4H-SiC in P6₃mc, #186, Cr_C, polytype 4H, cubic-like (k) C position, uncharged defect, 2 unpaired e⁻, Cr displaced on relaxation to an interstitial-like position next to the vacated site, directional mean
functional: HSE06 (partly with r²SCAN force constants) + T-matrix and Boltzmann transport
remark: the same calculation in r2SCAN missed its lab check; leaves out scattering by the defect's spin or reorientation; from a small supercell, whose images affect the defect strongly
defect concentration for a 10% reduction in lattice thermal conductivity at 300 K: 1.8e+18 per cm³
defect concentration for a 50% reduction in lattice thermal conductivity at 300 K: 3.4e+19 per cm³